Computed values

AlAs2CaCu (Pmmm) | PET-OMat-S (machine-learned potential) | min. optical phonon freq. at Γ (imag. as negative): -116.1 cm-1
Al3InP4 (P-43m), -0.5% biaxial strain parallel to (001) | DFT-PBEsol | min. optical phonon freq. at Γ (imag. as negative): 89.79 cm-1
Zr5C2P3 (R-3m) | MACE-MPA-0 (machine-learned potential) | min. optical phonon freq. at Γ (imag. as negative): 88.78 cm-1
Hf2TiO6 (Immm) | MACE-MPA-0 (machine-learned potential) | min. optical phonon freq. at Γ (imag. as negative): -123.2 cm-1
Al2KNaTe4 (I422) | DFT (r2SCAN) | min. optical phonon freq. at Γ (imag. as negative): 18.04 cm-1
BaO6PbRu2 (Imm2) | SevenNet-0 (machine-learned potential) | min. optical phonon freq. at Γ (imag. as negative): 49.09 cm-1
anatase O2Ti, -3% biaxial strain parallel to (100) | optB86b-vdW | min. optical phonon freq. at Γ (imag. as negative): 73.64 cm-1
zinc blende AlSb, +3% biaxial strain parallel to (001) | DFT-PBE | min. optical phonon freq. at Γ (imag. as negative): 290.3 cm-1
H6LiSrTi (F-43m) | PET-OMat-S (machine-learned potential) | min. optical phonon freq. at Γ (imag. as negative): 150.9 cm-1
Na2Ca3Te4 (P-43m) | PET-OMAD-S (machine-learned potential) | min. optical phonon freq. at Γ (imag. as negative): 37.63 cm-1
Mg4STe3 (P-4m2), +1.5% biaxial strain in the (001) plane, other dimensions held | optB88-vdW | min. optical phonon freq. at Γ (imag. as negative): 48.15 cm-1
In2O6W (P4_2/mnm), +1% biaxial strain parallel to (001) | PET-MAD-S 1.6 (machine-learned potential) | min. optical phonon freq. at Γ (imag. as negative): 66.73 cm-1